Computed values

1. tetragonal LiV4O5 (I4/m): r2SCAN meta-GGA calculated density 5.19 g/cc, energy relative to the most stable decomposition products -5 meV atom⁻¹, E_coh 5.83 eV/atom, electronic DOS g(E_F) 0.22 per eV per atom
2. KMnCl3 (Pnma): r²SCAN+U+rVV10 calculated density 2.79 g/cc, energy relative to the most stable decomposition products -28 meV atom⁻¹; vs expt.: KMnCl3 (tetragonal perovskite): density = 2.67 g/cm³ (flotation in toluene)
3. trigonal Na5Y2Te4Cl3 (P3m1): r2SCAN meta-GGA calculated density 3.83 g/cc, energy relative to the most stable decomposition products 33 meV atom⁻¹, E_coh 3.67 eV/atom
4. rhombohedral ordered BiSbTe1.5Se1.5 (R3m): r²SCAN+rVV10 calculated density 6.86 g/cc, energy relative to the most stable decomposition products 2 meV atom⁻¹, E_coh 2.92 eV/atom
5. rhombohedral Lu2Ni7 (R-3m): DFT (PBE) calculated density 10.16 g/cc, energy relative to the most stable decomposition products -4 meV atom⁻¹, E_coh 5.03 eV/atom, electronic DOS g(E_F) 0.96 per eV per atom
6. beta-NiZn (Pm-3m), without spin polarization: r2SCAN meta-GGA calculated density 8.91 g/cc, E_coh 3.30 eV/atom, electronic DOS g(E_F) 0.64 per eV per atom
7. cubic CaB6 (Pm-3m), without spin polarization: r2SCAN meta-GGA calculated density 2.46 g/cc, E_coh 6.08 eV/atom, electronic DOS g(E_F) 0.01 per eV per atom; vs expt.: CaB6 (D2_1, Pm-3m): density = 2.43 g/cm³
8. chalcopyrite ZnSiAs2 (I-42d): r2SCAN meta-GGA calculated density 4.71 g/cc, energy relative to the most stable decomposition products -106 meV atom⁻¹, E_coh 3.25 eV/atom; vs expt.: density = 4.69 g/cm³ (chalcopyrite, pycnometric)
9. Fe5Al8 (I-43m): r2SCAN meta-GGA calculated density 4.81 g/cc, E_coh 4.21 eV/atom, electronic DOS g(E_F) 0.39 per eV per atom
10. LiFeO2 (P43212): r²SCAN+U calculated density 3.42 g/cc, energy relative to the most stable decomposition products 26 meV atom⁻¹; vs expt.: LiFeO2 (cubic, Fm-3m): density = 4.368 g/cm³ (single crystal)
11. hexagonal CsCoI3 (P63/mmc): DFT (PBE) calculated density 4.75 g/cc, energy relative to the most stable decomposition products 75 meV atom⁻¹, E_coh 2.57 eV/atom
12. monoclinic KAg4F4 (C2/m), without spin polarization: r2SCAN meta-GGA calculated density 6.34 g/cc, E_coh 3.17 eV/atom, electronic DOS g(E_F) 0.076 per eV per atom
13. tetragonal SrBeI4 (P4/nbm): r²SCAN+rVV10 calculated density 4.55 g/cc, energy relative to the most stable decomposition products 40 meV atom⁻¹, E_coh 3.20 eV/atom
14. triclinic CsTi2O3N (P-1): r²SCAN+rVV10 calculated density 4.43 g/cc, energy relative to the most stable decomposition products 39 meV atom⁻¹, E_coh 6.09 eV/atom
15. trigonal K2ThP2 (P-3m1): r²SCAN+rVV10 calculated density 4.20 g/cc, energy relative to the most stable decomposition products 61 meV atom⁻¹, E_coh 3.96 eV/atom
16. orthorhombic V2O5 (Pmmn): r2SCAN meta-GGA calculated density 3.39 g/cc, energy relative to the most stable decomposition products -53 meV atom⁻¹, E_coh 5.83 eV/atom; vs expt.: density = 3.35 g/cm³ (298 K), cohesive energy = 5.56 eV per atom
17. orthorhombic NaLi5O3 (Imm2): r2SCAN meta-GGA calculated density 2.12 g/cc, E_coh 3.76 eV/atom
18. triclinic Mn2VSbO6 (P1): r²SCAN+U calculated density 5.47 g/cc, energy relative to the most stable decomposition products 17 meV atom⁻¹
19. orthorhombic Ba2TaO3N (Cmcm): r2SCAN meta-GGA calculated density 7.54 g/cc, energy relative to the most stable decomposition products -62 meV atom⁻¹, E_coh 6.37 eV/atom
20. monoclinic BaZr2O5 (C2/m): r2SCAN meta-GGA calculated density 5.44 g/cc, energy relative to the most stable decomposition products 88 meV atom⁻¹, E_coh 7.02 eV/atom
21. Pd2TeO6 (P312): r2SCAN meta-GGA calculated density 6.86 g/cc, E_coh 3.75 eV/atom
22. tetragonal MnCuAs: r²SCAN+rVV10 calculated density 7.22 g/cc, energy relative to the most stable decomposition products 55 meV atom⁻¹, E_coh 3.80 eV/atom, electronic DOS g(E_F) 0.15 per eV per atom
23. orthorhombic YMnO3 (Pnma): r2SCAN meta-GGA calculated density 5.64 g/cc, energy relative to the most stable decomposition products -39 meV atom⁻¹, E_coh 6.20 eV/atom; vs expt.: YMnO3 (hexagonal, P63cm): density = 5.14 g/cm³ (single crystal)
24. cubic PBr5 (P-43m): r²SCAN+D4 calculated density 3.25 g/cc, energy relative to the most stable decomposition products -36 meV atom⁻¹; vs expt.: PBr5 (Pbcm): density = 3.61 g/cm³
25. tetragonal TlTe (I4/mcm): DFT (PBE) calculated density 7.91 g/cc, E_coh 2.40 eV/atom, electronic DOS g(E_F) 0.06 per eV per atom; vs expt.: TlTe (tetragonal, I4/mcm): density = 8.42 g/cm³
26. TiCoH4 (P4/mmm): r2SCAN meta-GGA calculated density 5.01 g/cc, energy relative to the most stable decomposition products 105 meV atom⁻¹, E_coh 3.29 eV/atom, electronic DOS g(E_F) 0.23 per eV per atom
27. MnScN2 (I41/amd): r2SCAN meta-GGA calculated density 5.12 g/cc, energy relative to the most stable decomposition products 88 meV atom⁻¹, E_coh 5.50 eV/atom, electronic DOS g(E_F) 0.02 per eV per atom
28. monoclinic CsTi2F6 (C2/c): r²SCAN+U calculated density 3.75 g/cc
29. hexagonal Ba5Al5Pb (P-6m2): r2SCAN meta-GGA calculated density 4.74 g/cc, energy relative to the most stable decomposition products -17 meV atom⁻¹, E_coh 3.25 eV/atom, electronic DOS g(E_F) 0.33 per eV per atom
30. tetragonal UAu2Zn2 (I4/mmm): DFT (PBE) calculated density 12.57 g/cc, energy relative to the most stable decomposition products 62 meV atom⁻¹, E_coh 3.07 eV/atom, electronic DOS g(E_F) 1.16 per eV per atom
31. rhombohedral PbMnO3 (R-3): r²SCAN+U calculated density 6.50 g/cc
32. cubic Li2LuPd (F-43m): r2SCAN meta-GGA calculated density 6.77 g/cc, energy relative to the most stable decomposition products 153 meV atom⁻¹, E_coh 3.22 eV/atom, electronic DOS g(E_F) 0.45 per eV per atom